Calculated properties

orthorhombic AuHI in Fmmm was studied in r²SCAN+rVV10, where its volume equals 23.2 Å³ per atom.
Within r2SCAN meta-GGA, monoclinic TlH2F8As in C2/m is found to have an electrons per atom (filled shells, Tl 6s) of 2.0, a band centre from the valence band top (filled shells, Tl 6s) of -0.98 eV, an electrons per atom (filled shells, Tl 6p) of 0.3, a band centre from the valence band top (filled shells, Tl 6p) of -2.97 eV, an electrons per atom (filled shells, As 4s) of 0.6 and a band centre from the valence band top (filled shells, As 4s) of -9.47 eV.